Task: estimate the AM05 result for ScPb2SbO6 (Imm2).
Answer: directionally averaged hole effective mass (harmonic mean) 0.736 m₀